{"compound": "Mg6Ag5Bi", "space_group": "Immm", "method": "r2SCAN", "interband ε_2 at 3 eV": 7.4, "interband ε_2 at 5 eV": 2.5}
{"compound": "TiFeRuRh", "space_group": "F-43m", "method": "r2SCAN", "interband ε_2 at 0.5 eV": 42, "interband ε_2 at 0.75 eV": 41, "interband ε_2 at 1 eV": 38, "interband ε_2 at 1.25 eV": 31, "interband ε_2 at 1.5 eV": 29, "interband ε_2 at 2 eV": 37}
{"compound": "TbRh3B", "space_group": "Pm-3m", "method": "r2SCAN", "interband ε_2 at 3 eV": 14, "interband ε_2 at 5 eV": 11}
{"compound": "orthorhombic Ba7Sn3N2", "space_group": "Cmmm", "method": "r2SCAN", "interband ε_2 at 3 eV": 11, "interband ε_2 at 5 eV": 4.4}
{"compound": "tetragonal Ba2Pd4Bi3As", "space_group": "P-4m2", "method": "r²SCAN+rVV10", "interband ε_2 at 3 eV": 8.9, "interband ε_2 at 5 eV": 7.0}
{"compound": "tetragonal Sc3Ru2Ge", "space_group": "P4/mmm", "method": "r2SCAN", "interband ε_2 at 0.5 eV": 19, "interband ε_2 at 0.75 eV": 14, "interband ε_2 at 1 eV": 28, "interband ε_2 at 1.25 eV": 34, "interband ε_2 at 1.5 eV": 35, "interband ε_2 at 2 eV": 18}
{"compound": "tetragonal LuNi4As2", "space_group": "P42/mnm", "method": "r2SCAN", "interband ε_2 at 0.5 eV": 103, "interband ε_2 at 0.75 eV": 59, "interband ε_2 at 1 eV": 28, "interband ε_2 at 1.25 eV": 25, "interband ε_2 at 1.5 eV": 19, "interband ε_2 at 2 eV": 14}
{"compound": "Ca3Ag2In", "space_group": "Cmmm", "method": "r2SCAN", "interband ε_2 at 3 eV": 6.9, "interband ε_2 at 5 eV": 3.7}
{"compound": "tetragonal Ta4CoAs", "space_group": "P4/mcc", "method": "r2SCAN", "interband ε_2 at 0.5 eV": 71, "interband ε_2 at 0.75 eV": 44, "interband ε_2 at 1 eV": 34, "interband ε_2 at 1.25 eV": 35, "interband ε_2 at 1.5 eV": 31, "interband ε_2 at 2 eV": 28}
{"compound": "hexagonal Sc5Pd3", "space_group": "P63/mcm", "method": "r2SCAN", "interband ε_2 at 0.5 eV": 91, "interband ε_2 at 0.75 eV": 55, "interband ε_2 at 1 eV": 38, "interband ε_2 at 1.25 eV": 29, "interband ε_2 at 1.5 eV": 26, "interband ε_2 at 2 eV": 15}
{"compound": "monoclinic Sr3Cu4Ag2", "space_group": "C2/m", "method": "r2SCAN", "interband ε_2 at 0.5 eV": 41, "interband ε_2 at 0.75 eV": 22, "interband ε_2 at 1 eV": 9.7, "interband ε_2 at 1.25 eV": 15, "interband ε_2 at 1.5 eV": 15, "interband ε_2 at 2 eV": 11}
{"compound": "LaCuAgSn2", "space_group": "I-4m2", "method": "r2SCAN", "interband ε_2 at 0.5 eV": 19, "interband ε_2 at 0.75 eV": 31, "interband ε_2 at 1 eV": 36, "interband ε_2 at 1.25 eV": 24, "interband ε_2 at 1.5 eV": 18, "interband ε_2 at 2 eV": 18}
{"compound": "cubic VFe3", "space_group": "Fm-3m", "method": "r2SCAN", "interband ε_2 at 3 eV": 24, "interband ε_2 at 5 eV": 6.9}
{"compound": "LaRh2B2C", "space_group": "I4/mmm", "method": "r2SCAN", "interband ε_2 at 3 eV": 14, "interband ε_2 at 5 eV": 5.1}
{"compound": "Ba2IrPdGa6", "space_group": "R-3m", "method": "r2SCAN", "interband ε_2 at 0.5 eV": 53, "interband ε_2 at 0.75 eV": 47, "interband ε_2 at 1 eV": 30, "interband ε_2 at 1.25 eV": 30, "interband ε_2 at 1.5 eV": 27, "interband ε_2 at 2 eV": 18}
{"compound": "cubic RhPdAs", "space_group": "F-43m", "method": "r2SCAN", "interband ε_2 at 3 eV": 10, "interband ε_2 at 5 eV": 7.8}